O2 adsorbed on Ru(0001) precovered with 4.9 C2H5 per nm² (1.02 nm² cell) was studied in RPBE//rev-vdW-DF2 (remark: the same calculation in rev-vdW-DF2 missed its lab check on clean surfaces; an adsorbed state may be short-lived; the layer has a lower arrangement that the search missed; the search may have missed a lower arrangement of the layer), where its binding energy to the surface (negative if bound) equals -0.06 eV. Within HISS, the oxygen vacancy near the interface of a HfO2/SiO2 bilayer on (001)-oriented Si0.5Ge0.5 strained to the lattice parameter of Si (1.1 Å into the amorphous SiO2 from interface 1, the upper (001) face of Si0.5Ge0.5 against SiO2, total charge 0, reaction: Si-Si + H2O → Si-OH + H-Si) (remark: one path at one site in one model; may include a change elsewhere in the stack; not checked against measurements) is found to have a ΔE‡ (forward) of 0.37 eV, a reverse energy barrier of 3.12 eV and an energy of the final state relative to the initial state of -2.75 eV. the gas-phase dissociative ionization e⁻ + ZrF(NMe2)2 → ZrF(NMe2) + NMe2⁺ (rearranged) + 2 e⁻ was studied in B2GP-PLYP-D3(BJ)//ωB97X-D3(BJ) (remark: not checked against measurements; a ground state's spin is unsure), where its thermochemical threshold E_th(0 K) equals 9.90 eV. Within binary-encounter-Bethe (BEB) theory on G0W0 levels//ωB97X-D3(BJ), gaseous SbCl2(NCO) (name: dichloro(isocyanato)antimony) (remark: not checked against measurements) is found to have an electron ionization (EI) cross-section peak energy of 73 eV.